Calculated properties

With DFT-PBEsol, we obtain for tetragonal (P42/nmc) ZrO2 doped with 25 at.% Ge (cation basis) (stress-free, Zr24Ge8O64 SQS supercell, one configuration) (remark: not checked against measurements; the tetragonal cell is distorted, and is tetragonal only on average) a mean electronic dielectric constant of 5.27. Calculations on the sublimation 1/2 In2(C6H12NO)2(Me)4(s) → InC8H18NO(g) (C6H12NO has SMILES CC([O-])=NC(C)(C)C) (molecular crystal, space group P-1, hypothetical packing copied from the Al analogue) with rev-vdW-DF2 (remark: this method missed its lab check on differences between like compounds; probably too high, as the crystal has no thermal expansion or disorder) yield a Δ_subS at 298 K and 1 bar of 219 J/(mol K). Calculations on gaseous Ir(MeCp)⁻ (quartet, anion of: (methylcyclopentadienyl)iridium) with r2SCAN-D4//ωB97X-D3(BJ) yield a doublet–quartet electronic energy gap (ED − EQ) of 0.47 eV. Calculations on an O atom (bonded to 2 Ga and 1 Zn at 1.81 to 2.00 Å) in amorphous InGaZnO4 of low density (5.24 g/cm³) (defect-free, quenched sample 8) with r2SCAN with semicore states (remark: such values missed their lab check; a learned potential made the glass) yield a NQCC C_Q for ¹⁷O of 5.33 MHz.